Calculated properties

At the optB88-vdW//r²SCAN+rVV10 level, the reaction Hf(NO3)4 → HfN4O12* (with its ring open) at a full inhibitor layer of acetylacetone (enol) (bound by Hacac → C5H7O2* + ½ H2; 2.5 per nm²) on clean (0001) surface of ruthenium (simulation cell cross-section 1.57 nm²) (remark: not checked against measurements; the inhibitors move aside, over an unknown barrier) shows an adsorbed-product state energy with respect to the isolated reactants of -3.88 eV.